{"formula": "Cr2I2ClBr3", "case": "2D sheet, in-plane strain: +0.5%, biaxial", "xc": "SCAN", "maximum local spin moment [Bohr magnetons]": 3.024}
{"formula": "MnSe", "sg": "P63/mmc", "xc": "SCAN", "remark": "not the ground state; doubtful: it relaxed to a cell whose proportions differ from the given one's by over 8%", "maximum local spin moment [Bohr magnetons]": 4.495}
{"formula": "Fe2Al5Ge5", "sg": "Cmcm, no. 63", "xc": "DFT-PBE", "maximum local spin moment [Bohr magnetons]": 0.910}
{"formula": "Zr2CoSn4", "sg": "Cmcm, no. 63", "xc": "DFT-PBE", "maximum local spin moment [Bohr magnetons]": 0.720}